ZnNiSm2O6 (C2/m) / PBEsol / average of the 5 shortest interatomic distances from the Sm site 2.370 angstrom
ZnLaGe (P63/mmc) / WC / electronic DOS in a window of about ±0.2 eV centered on the Fermi energy 0.736 states/eV per atom / isotropic shear modulus μ (Hill approximation) 58.82 GPa / E_VRH 142.0 GPa / C11 176.3 GPa / C12 45.29 GPa / C13 46.66 GPa